aqueous reaction Si(NH2)2NH(SiH2NH) (ring cluster model of silicon nitride) + OH⁻ with Si–N cleavage at Si(NH2)2-NH, 3 additional explicit water molecules, 1 M etchant, associative mechanism
functional: B3LYP-D4/C-PCM
remark: this method missed its lab check; ωB97M-V's Si-N barriers are far below those from measured etch rates
ΔG(lower → upper point) at T = 25 °C using the barrier-determining pair from ωB97M-V: 61.2 kJ mol⁻¹

CH3CH2CH3 adsorbed on Ru(0001)
functional: optB88-vdW//rev-vdW-DF2
remark: the same calculation in rev-vdW-DF2 missed its lab check on binding energies
ΔG_ads (harmonic approximation, 200 °C, 10 Pa): 0.59 eV
ΔG_ads (harmonic approximation, 300 °C, 10 Pa): 0.80 eV
ΔG_ads (harmonic approximation, 400 °C, 10 Pa): 1.02 eV

Cr-doped rocksalt AlN with 41.7% of the cation sites substituted, 0 GPa, Al28Cr20N48 quasirandom supercell, single configuration
functional: HSE06 on r2SCAN+rVV10 geometries
remark: not checked against measurements; an electronic state is unsure
valence-band maximum relative to that of the wurtzite phase, aligned at the anions: -1.37 eV
conduction band minimum relative to that of the wurtzite phase, anion-aligned: 0.09 eV

freestanding ZnO thin film with (10-10) orientation and 6 cation layers derived from the wurtzite structure (P63mc), 2×1 slab, coverage of 3 HF per 34 Å² on each face
functional: LDA on r2SCAN+rVV10 geometries
remark: not checked against measurements
specific surface energy (mean of both faces, relative to the crystal and free HF at 0 K): -1.0 J m⁻²
energy with respect to bulk wurtzite (P63mc) and gas-phase HF at 0 K: -168.4 meV per cation
binding energy per adsorbed HF relative to the pristine film (negative for favorable binding): -1.466 eV

clean (110) face of InAs, reaction Ga(CH3)3(g) → Ga(CH3)2* + CH3* (dissociative adsorption; Ga(CH3)2 goes to the As atom and CH3 to the In atom) at two bonded surface atoms (bare In and bare As), A = 1.57 nm² per surface cell
functional: r2SCAN+rVV10
r(Ga-As), bond formed, in the product geometry: 2.40 Å
r(C-In), bond formed, in the product geometry: 2.17 Å

reaction AlH(Me-amd)* → Al(Me-amd)* + H* on Co(0001), Me-amd: N,N'-dimethylacetamidinate
functional: optB88-vdW//rev-vdW-DF2
remark: this method puts whole depositions too far uphill
ΔEr (each adsorbed species calculated separately): -0.09 eV

the gas-phase dissociation HfF4(PMe3)⁺ → HfF4 + PMe3⁺
functional: ωB97M-V//ωB97X-D3(BJ)
remark: not checked against measurements
energy of dissociation at 0 K: 0.17 eV

clean amorphous InGaZnO4, N atom (bonded to 2 C and Ti; one of 2 alike) of intact adsorbed Ti(NMe2)4, θ = 0.86 nm⁻²
functional: HSE06 ΔSCF on r2SCAN+rVV10 geometries
remark: its lab check passed, but had no case like this; one small patch, and a learned potential made the glass; at best metastable, as a reacted form is lower
N 1s BE (vs. E_vac of the adsorbate-free surface, one-point calibration to experiment): 403.51 eV